Simulation summary

atomic O on Cl-precovered Ir(111) (7.8 Cl/nm²) (1.03 nm² cell) was studied in RPBE//rev-vdW-DF2 (remark: the same calculation in rev-vdW-DF2 missed its lab check on clean surfaces; the layer rearranges into a higher form than its reference, and a lower one may exist; the search may have missed a lower arrangement of the layer), where its formation energy (against H2O(g) and H2(g)) equals 1.93 eV and its change in adsorption energy from the clean surface (positive if weaker) equals 1.09 eV.

Within HISS, H interstitial near the HfSiO4–Si(001) interface (0.2 Å into the amorphous HfSiO4 from interface 1, the upper (001) face of Si against HfSiO4, bonded to 1 Si at charge +1, bonded to 1 Si at charge -1, Fermi level at the VBM of Si, against H2 molecules) (remark: one site in one model; its rebonding leaves an atom further out short of a bond; not checked against measurements) is found to have a formation energy (charge 0) of 1.09 eV.

Within RPBE//rev-vdW-DF2, OH adsorbed on Rh(111) precovered with 9.9 F per nm² (1.01 nm² cell) (remark: the same calculation in rev-vdW-DF2 missed its lab check on clean surfaces) is found to have a formation energy (against H2O(g) and H2(g)) of 0.80 eV and a change in adsorption energy from the clean surface (positive if weaker) of 0.26 eV.

Within HSE06, In on the Si site near the a-SiO2/a-InGaZnO4 heterointerface (interface model 2) (1.6 Å into the amorphous SiO2 from interface 1, at a site bonded to 4 O, Fermi level at the VBM of amorphous InGaZnO4, against tetragonal In and Si) (remark: one site in one model; a hybrid's energy for a metal is a doubtful reference; not checked against measurements) is found to have a formation energy (charge -1) of 8.04 eV.